compound  symmetry  functional  remark  magnetization M [μ_B/atom]
manganese titanate-II  -  r2SCAN+U  -  0.0
TiTaBi2  P-1  r2SCAN+rVV10  -  0.0
RaCN2  I4/mcm  r²SCAN  -  0.0
La2CuNiO5  P2/c  r2SCAN+U  -  0.0
Ti2SnO4  Pmma  r2SCAN+U+rVV10  the magnetic order is undecided  0.0
NiAuTe  Cm  r2SCAN+rVV10  -  0.0
CaSeO4 (calcium selenate)  P3_121  r²SCAN  -  0.0
MnSc2HfSe6  C2/m  r2SCAN+rVV10  -  0.0
GaTiN  Cmcm  r²SCAN  -  0.0
Y2MoO5  P2/m  r²SCAN  -  0.0
VMo2MnB8  R3m  GGA-PBEsol  -  0.1
AgAsSe3  P212121  r2SCAN+rVV10  -  0.0
Cu2GaGe  Fm-3m  r²SCAN  -  0.0
NiSc3O6  P-1  HSE  the magnetic order is undecided  0.1
LiCo(CO3)2  R-3  r2SCAN+U  -  0.0
Ca4HfAs4  R-3m  r²SCAN  -  0.0
NbMnAuSnSi  Pmc21  r²SCAN  -  0.0
Au2SbO3  P-1  r2SCAN+rVV10  -  0.0
VWSn2  Cmmm  r²SCAN  -  0.0
Fe2MoO6  Pm  r2SCAN+U  -  0.0
YCoCH  P42/mmc  r²SCAN  -  0.0
K2[B(OH)3](C4H2O4)  P2_12_12_1  r²SCAN  -  0.0
CuTi2MoO6  P-1  r2SCAN+U  -  0.3
Mo5As4  I4/m  r²SCAN  -  0.0
Ti4Fe2Pd3Sn4  P4_2/nmc  r²SCAN  the magnetic order is undecided  0.0
Cr5In3Si2  P-1  r²SCAN  -  0.0
Al(C2N3)(CN2)  Pmma  r2SCAN+rVV10  -  0.0
K2SnO3  Pnma  HSE  -  0.0
Nb5Fe3  P4/mmm  r²SCAN  -  0.4
BiB4N4  P-3  vdW-DF3-opt2  -  0.0
CoAl2Si  Pna2_1  r²SCAN  -  0.0
orthorhombic cobalt ditelluride  -  r²SCAN  -  0.3